Computed values

Calculations on defect chalcopyrite CdIn2Te4 with HSE06 with spin-orbit coupling yield a uniaxial spin fraction at the CB edge (HSE06) of 50 %, an overall uniaxial spin fraction at the conduction band minimum in HSE06 of 50 %, a valley splitting at the valence band maximum (HSE06) of 0.000 meV and a difference between the minimum direct gap and the fundamental gap (HSE06+SOC) of 0.00 eV.